Calculated properties

At the HSE06 on r2SCAN geometries level, Ni on Si's site at the Si core of the Lomer edge dislocation in SiC in F-43m (Burgers vector 1/2⟨110⟩, line along ⟨110⟩, glide plane (001), core structure: 5/7 ring, one defect per 12.3 Å of line) (remark: the same calculation in r2SCAN missed its lab check in Si; the crystal between the cell's cores is strongly sheared) shows a binding energy to the dislocation (positive = attractive) for a mid-gap Fermi level, charge state 0 at the core and -1 in the bulk of 1.05 eV, a dislocation binding energy of the defect with charge +1, positive if attractive of 1.65 eV, a dislocation binding energy of the defect with charge 0, positive if attractive of 1.24 eV and a dislocation binding energy of the defect with charge -1, positive if attractive of 0.91 eV.

According to HSE06 on r2SCAN geometries, interstitial F at the full screw dislocation core in gallium arsenide (GaAs) in F-43m (Burgers vector 1/2⟨110⟩, line along ⟨110⟩, core structure: glide set, reconstructed with a double period, one defect per 16.0 Å of line) (remark: the same calculation in r2SCAN missed its lab check in Si) has an E<sub>b</sub> to the dislocation (E<sub>b</sub> > 0 attractive), E<sub>F</sub> − E<sub>VBM</sub> = 0.17 eV of 2.88 eV and an E<sub>b</sub> to the dislocation (E<sub>b</sub> > 0 attractive), E<sub>F</sub> − E<sub>VBM</sub> = 1.16 eV of 1.02 eV.